IrCu (space group P4/mmm); DFT (PBEsol); mean atomic volume: 12.9 Å3/atom